Simulation summary

crystal	symmetry	theory	bulk modulus [GPa]
HfScZn4	P6_3mc	r²SCAN	106